First-principles data

Within r²SCAN with HSE06 band edges, Mg on Sc's site in Sc2TeO6 (space group P42/mnm) (in the growth that favours it most) (remark: further charges may be stable) is found to have a defect formation energy of the 0 charge state for EF at the valence band edge of 1.52 eV and a defect formation energy of the -1 charge state for EF at the valence band edge of 2.33 eV.
As on Ag's site in K2AgAs3Se6 (space group P21/c) (in the growth that favours it most) was studied in r²SCAN+rVV10 with HSE06 band edges (remark: further charges may be stable), where its defect formation energy of the +2 charge state for EF at the valence band edge equals -0.21 eV, its defect formation energy of the +1 charge state for EF at the valence band edge equals 0.48 eV and its defect formation energy of the 0 charge state for EF at the valence band edge equals 1.11 eV.
Ba vacancy in Ba3SrO4 (space group Cmmm) (site 2a at 0 0 0, in the growth that favours it most) was studied in r²SCAN with HSE06 band edges (remark: further charges may be stable), where its defect formation energy of the -1 charge state for EF at the valence band edge equals 2.57 eV and its defect formation energy of the -2 charge state for EF at the valence band edge equals 3.10 eV.
A lithium dopant on a zinc site in Rb2Zn2AsP (space group P-6m2, hexagonal) (defect on 1c at 1/3, 2/3, 0, in the growth limit where it forms most readily) was studied in r²SCAN+rVV10 with HSE06 band edges, where its defect formation energy of the 0 charge state for EF at the valence band edge equals 0.86 eV and its defect formation energy of the -1 charge state for EF at the valence band edge equals 0.91 eV.
A cerium dopant on a hafnium site in cubic Hf3N4 (in equilibrium with the host's decomposition products) was studied in r²SCAN with HSE06 band edges, where its defect formation energy of the 0 charge state for EF at the valence band edge equals 2.24 eV, its defect formation energy of the -1 charge state for EF at the valence band edge equals 4.20 eV and its defect formation energy of the -2 charge state for EF at the valence band edge equals 7.11 eV.
Tantalum on the copper site in Cu3TaTe4 (space group P-43m, cubic) (at the defect's most favorable μ limit) was studied in r²SCAN+rVV10 with HSE06 band edges, where its defect formation energy of the +2 charge state for EF at the valence band edge equals 1.27 eV, its defect formation energy of the +1 charge state for EF at the valence band edge equals 1.36 eV, its defect formation energy of the 0 charge state for EF at the valence band edge equals 2.15 eV, its defect formation energy of the -1 charge state for EF at the valence band edge equals 3.56 eV and its defect formation energy of the -2 charge state for EF at the valence band edge equals 5.54 eV.
Within r²SCAN with HSE06 band edges, a magnesium dopant on a copper site in roterbärite (BiCuPdSe3) (at the defect's most favorable μ limit) (remark: further charges may be stable) is found to have a defect formation energy of the +1 charge state for EF at the valence band edge of -0.05 eV and a defect formation energy of the 0 charge state for EF at the valence band edge of 0.95 eV.
Within r²SCAN+rVV10 with HSE06 band edges, a fluorine dopant on an oxygen site in stibioclaudetite (SbAsO3) (4e site at (0.02, 0.59, 0.67), most favorable growth conditions for the defect) is found to have a defect formation energy of the +1 charge state for EF at the valence band edge of -1.38 eV, a defect formation energy of the 0 charge state for EF at the valence band edge of 1.72 eV and a defect formation energy of the -1 charge state for EF at the valence band edge of 4.27 eV.
Within r²SCAN+rVV10 with HSE06 band edges, N on S's site in Na2CeSb2S6 (space group C2/m) (site 8j at 0.24 0.17 0.73, in the growth that favours it most) (remark: further charges may be stable) is found to have a defect formation energy of the +1 charge state for EF at the valence band edge of 3.11 eV and a defect formation energy of the -1 charge state for EF at the valence band edge of 3.50 eV.
A nitrogen dopant on a sulfur site in Zn3SeS2 (space group Cc, monoclinic) (4a position (0.39, 0.25, 0.63), optimal growth conditions for forming this defect) was studied in r²SCAN with HSE06 band edges, where its defect formation energy of the +1 charge state for EF at the valence band edge equals 3.31 eV, its defect formation energy of the 0 charge state for EF at the valence band edge equals 2.88 eV and its defect formation energy of the -1 charge state for EF at the valence band edge equals 2.98 eV.
A fluorine dopant on an oxygen site in K4Er3ScO8 (space group R-3m, rhombohedral) (18h site at (0.16, 0.84, 0.56), under the most favorable growth conditions for the defect) was studied in r²SCAN with HSE06 band edges (remark: further charges may be stable), where its defect formation energy of the +1 charge state for EF at the valence band edge equals -2.87 eV and its defect formation energy of the 0 charge state for EF at the valence band edge equals 1.89 eV.
O vacancy in C16H14N4O6 (space group P21/c) (site 4e at 0.01 0.25 0.17, in equilibrium with the phases into which the crystal would decompose) was studied in r²SCAN+rVV10 with HSE06 band edges, where its defect formation energy of the 0 charge state for EF at the valence band edge equals 0.79 eV.